{"formula": "(NH2 + H)/AlN(10-10) (one Al-NH2 bond per top Al, one N-H bond per top N)", "case": "C atom (in C4H10AlO; bonded to H, O and 2 C) of the adsorbed product of the step N-H* + AlMe2(OiPr) → N-AlMe(OiPr)* + CH4, θ = 1.08 nm⁻²", "xc": "r²SCAN+rVV10", "remark": "the product may have lower forms", "bonded C–H distance [Å]": 1.10, "bonded C–O distance [Å]": 1.42, "shortest C–C bond [Å]": 1.52, "maximum bond distance r_max(C–C) [Å]": 1.53, "height relative to the topmost heavy atom of the surface before adsorption [Å]": 2.2}
{"formula": "cubic rocksalt (B1) GaN doped with titanium on 18.8% of the cation sites, charge-balanced by vacancies on 6.25% of the cation sites", "case": "fully relaxed Ga36Ti9N48 supercell, one special quasi-random structure", "xc": "HSE06 on r²SCAN+rVV10 geometries", "remark": "the same calculation in r2SCAN+rVV10 missed its lab check", "E − Ewz [meV per formula unit]": 548.4}
{"formula": "Si(nPr)Cl3 adsorbed on bare Mo(110)", "case": "coverage 0.89 × 10¹⁴ cm⁻², molecular state", "xc": "r²SCAN+rVV10", "remark": "at best metastable, as a reacted form is lower in r2SCAN+rVV10", "q_ads (Bader, net) [e]": -0.15, "work function shift upon adsorption [eV]": -0.87}
{"formula": "one lead adatom on free-standing graphene bearing a Stone-Wales defect", "case": "relaxed adsorbed position, 72 atoms per periodic cell of the sheet", "xc": "r²SCAN+rVV10", "Φ (atom side) [eV]": 3.77}
{"formula": "gas-phase reaction TaCl2(OiPr)3 → TaCl2(OiPr)2 + OiPr", "xc": "a collision-limit estimate on CCSD(T)//PBE0-D3(BJ)", "remark": "not checked against measurements", "upper limit of log10 k∞ (k∞ in s⁻¹) at 200 °C": -28.7, "upper limit of log10 k∞ (k∞ in s⁻¹) at 300 °C": -20.1, "upper limit of log10 k∞ (k∞ in s⁻¹) at 400 °C": -14.0}
{"formula": "H2 adsorbed on δ-Ni2Si(100) (b < a < c setting) with Ni termination", "xc": "optB88-vdW//rev-vdW-DF2", "remark": "the same calculation in rev-vdW-DF2 missed its lab check", "adsorption energy E_ads (negative = bound) [eV]": -0.52}
{"formula": "atomic H on OH/H2O-covered GaN(0001) (OH on 75% and H2O on 25% of top Ga atoms)", "case": "θ = 0.95 nm⁻²", "xc": "r²SCAN+rVV10", "remark": "a self-trapped state could be lower; the gap nearly closes, so it's sensitive to the cell and method; distant slab atoms move, so it may depend on the cell's size; the slab has an unscreened polarization field; the surface is metastable, as it has a lower form", "nonlocal dispersion contribution to the adsorption energy [eV]": -0.06, "ΔE_ZPE on adsorption [eV]": 0.31, "highest adsorbate harmonic frequency [cm^-1]": 2593}
{"formula": "amorphous InGaZnO4 of low density (5.53 g/cm³)", "case": "Zn atom (bonded to 4 O at 1.94 to 2.04 Å) (the 2nd highest in coupling of 3 such), defect-free, quenched sample 1", "xc": "r²SCAN with semicore states", "remark": "such values missed their lab check; a learned potential made the glass", "⁶⁷Zn C_Q [MHz]": 14.1}
{"formula": "Si-Si bond cleavage in SiH2(OH)-SiF3 (a cluster model of silicon) by OH⁻ in aqueous solution", "case": "3 additional explicit water molecules, 1 M etchant, associative mechanism", "xc": "ωB97M-V/SMD//B3LYP-D4", "remark": "this method missed its lab check", "maximum Gibbs energy rise from the reactants or any minimum to a later transition state at 25 °C [kJ/mol]": 52.2, "log10(k_Eyring/s⁻¹) per bond at 25 °C with 1 mol/L etchant": 3.6}
{"formula": "wet-etch reaction in which liquid water breaks the Si-Si bond of silicon modeled as a Si(OH)3-SiH2OH cluster", "case": "extra explicit H2O: 3, medium: pure water, mechanism: associative", "xc": "ωB97M-V/SMD//B3LYP-D4", "remark": "this method missed its lab check", "Gibbs energy change ΔG for forming the prereaction complex from the separated reactants at 25 °C [kJ/mol]": 5.6, "ΔG for forming the first intermediate, an adduct, from the separate reactants at 25 °C [kJ/mol]": 85.1, "relative free energy at 25 °C of the adduct formed as the second intermediate, with the sum of the isolated reactants set to zero [kJ/mol]": 45.9, "Gibbs energy of the third transition state relative to the separated reactants (Si-Si breaks and H transfer, 25 °C) [kJ/mol]": 106.6, "G(Int3) − G(separated reactants) at 25 °C (Int3: bond cleaved, new group on the centre) [kJ/mol]": 57.9, "free energy of TS4 (3 hydrogen transfers) relative to the isolated reactants at 25 °C [kJ/mol]": 73.6}
{"formula": "Y_Hf–V_O pair at the 180° (010) DW in polar o-phase Hf0.5Zr0.5O2 (Pca2_1)", "case": "one defect pair of net charge +1 per 53 Å² of wall, located at (0, 0, 0) and (0.25, -0.25, -0.25) of the non-polar parent cell, 3-coordinate oxygen site, cation species alternating plane by plane along c, tetragonal pattern conserved, polar layers in registry, oxygen remaining in its tetrahedral cation cage during wall motion", "xc": "r²SCAN on r²SCAN+rVV10 geometries", "remark": "not checked against measurements", "clean-wall barrier for an equal wall area [eV]": 0.158}
{"formula": "the gas-phase dissociation GaF(NH2) → Ga(NH2) + F", "xc": "PBE0-D3(BJ)//ωB97X-D3(BJ)", "remark": "not checked against measurements", "bond dissociation energy (BDE) at 0 K [eV]": 3.47}